{"compound": "amorphous In-Ga-Zn oxide (In:Ga:Zn = 4:1:1)", "system": "O atom (neighbours In at 2.17 Å (which has 6 O), In at 2.19 Å (6 O), In at 2.35 Å (6 O), In at 2.40 Å (5 O); 3.86 Å from the defect) at an O vacancy (charge 0; the missing O was bonded to 4 In; nearest metals In at 1.8 Å, In at 2.0 Å, In at 2.4 Å, In at 2.7 Å and In at 3.6 Å)", "method": "LAK on r2SCAN geometries", "remark": "such values missed their lab check; a learned potential made the glass; it may ionize in a larger cell", "quadrupole coupling C_Q of ¹⁷O [MHz]": 2.09, "field-gradient asymmetry η": 0.79}
{"compound": "amorphous indium gallium zinc oxide with an atomic ratio of In:Ga:Zn = 1:1:4", "system": "O atom (bonded to 1 In and 3 Zn; 3.46 Å from the defect) at interstitial H (charge +1; as a hydroxyl; nearest metals Zn at 2.3 Å, Ga at 2.6 Å, Ga at 2.7 Å, In at 2.9 Å and Zn at 2.9 Å)", "method": "LAK on r2SCAN geometries", "remark": "such values missed their lab check; a learned potential made the glass; the sign means little, as η is near 1", "quadrupole coupling C_Q of ¹⁷O [MHz]": -1.73}